[r2SCAN+rVV10] Mn3SiSe5 (space group C2/m) (remark: the magnetic order is undecided): total magnetic moment per atom = 0.44 μB/atom
[DFT (r2SCAN)] Ga2Hf (space group I41/amd): total magnetic moment per atom = 0.00 μB/atom
[r2SCAN+rVV10] Zn2IrSb (space group Cmc21): density = 10.74 g/cm3, cohesive energy = 3.70 eV atom⁻¹, Fermi-level density of states = 0.327 per eV per atom
[DFT (r2SCAN)] Sc3Li2P3S (space group P4/mmm): theoretical band gap = 0.00 eV
[r2SCAN+rVV10] Pb2PoS (space group R-3m): E_f = -0.46 eV atom⁻¹
[DFT (r2SCAN)] HfFeMnN3 (space group C2/m): V/N = 10.8 Å³/atom
[DFT (r2SCAN)] Cu4Ru2Si (space group I4/mmm): V/N = 12.1 Å³/atom
[DFT (r2SCAN)] GaZnCuS3 (space group I212121), (110) face: surface formation energy = 0.55 J m⁻²